DFT results

We ran transition-state theory on HSE06-D3(BJ)//r2SCAN+rVV10 on the reaction Zn-O-H* + Zr(NMe2)4 → Zn-O-Zr(NMe2)3* + HNMe2 (next cycle's ligand exchange; following O-H* + ZnMe2 → O-ZnMe* + CH4 and then O-ZnMe* + H2O → O-Zn(OH)* + CH4; the grafted Zn is bonded to one O and one OH of the surface) on low-cristobalite SiO2(101) carrying 4.9 single (Q³) SiOH groups per 100 Å² (1.63 nm² cell) (remark: r2SCAN+rVV10 missed its lab check on barriers; a barrierless path may exist; the products lie above the transition state) and found that its log10(k/s⁻¹) from the adsorbed state at 100 °C is 10.3, its log10(k/s⁻¹) from the adsorbed state at 200 °C is 10.8, its log10(k/s⁻¹) from the adsorbed state at 300 °C is 11.2 and its log10(k/s⁻¹) from the adsorbed state at 400 °C is 11.4.
When the etch step (*Si)(*SiH)SiF2 + HF(g) + HF(g) → (*Si)SiF3 + *SiH2 + HF(g) (HF breaking the Si-Si chain bond, with a second HF as the proton's relay; once the site has reacted with 1 HF) on slab of Si(110) whose top-layer atoms are each capped with one H (1.25 nm² cell) is calculated with transition-state theory on r2SCAN+rVV10 (remark: this method missed its lab check on barriers; a lower path may exist; other bonds change too), the log10(k/s⁻¹) for barrier crossing from the adsorbed state at 25 °C is -12.0, the log10(k/s⁻¹) for barrier crossing from the adsorbed state at 250 °C is -2.3 and the log10(k/s⁻¹) for barrier crossing from the adsorbed state at 600 °C is 2.8.
We ran transition-state theory on HSE06-D3(BJ)//r2SCAN+rVV10 on the etch step (*Ge)SiH2(OH) + HF(g) + H2O(g) → *GeH + H2O(g) + SiH2F(OH)(g) (HF breaking the last Si-Ge back bond, with H2O as the proton's relay) on slab of Ge(111) whose top-layer atoms are each capped with one H (1.25 nm² cell) (remark: r2SCAN+rVV10 missed its lab check on barriers) and found that its log10(k/s⁻¹) for barrier crossing from the adsorbed state at 25 °C is -8.2, its log10(k/s⁻¹) for barrier crossing from the adsorbed state at 250 °C is -0.4 and its log10(k/s⁻¹) for barrier crossing from the adsorbed state at 600 °C is 3.7.